First-principles data

SnS with Na impurities at 10^19.5 cm⁻³, grown at 700 °C under conditions corresponding to 1 on a scale from anion-poor (0) to anion-rich (1)
functional: r2SCAN
log10 of the holes per cm³: 20.42
acceptor level: 0.00141 eV
log10 of the compensating charge per cm³: 15.29
supersaturation: -0.369 eV

Li₂(OH)I in Pnma, No. 62
functional: DFT-r2SCAN
hole self-trapping energy: 0.71 eV
depth of the self-trapped hole's level: 2.16 eV